First-principles data

crystal  space group  system  theory  remark  frequency below which phonons contribute 50% of κ_L [THz]  phonon mean free path at 50% cumulative thermal conductivity [nm]
4H-silicon carbide  #186  In(C), 4H polytype, hexagonal (h) C site, charge +2, 3 unpaired electrons, no free-carrier scattering, 1e20 defects/cm³, 300 K, relaxation-time approximation  HSE06 (partly with r²SCAN force constants) + T-matrix and Boltzmann transport  the same calculation in r2SCAN missed its lab check on dopants that give free carriers; the defect's scattering is probably a little low; leaves out scattering by the defect's spin or reorientation; from a small supercell, whose images affect the defect strongly  4.4  220
aluminum nitride  -  Ce(Al), charge +1, no free-carrier scattering, 1e20 defects/cm³, 300 K, relaxation-time approximation  PBEsol (partly with r²SCAN force constants) + T-matrix and Boltzmann transport  the same calculation in r2SCAN missed its lab check on dopants that give free carriers; the defect's scattering is probably a little low  6.8  49